Zn2SnSe2S2 (C2); PBEsol+U (remark: doubtful: it includes the strain energy of another functional's geometry); mixing energy relative to Zn2SnSe4 and Zn2SnS4 in the I-42m structure 3.741 meV/atom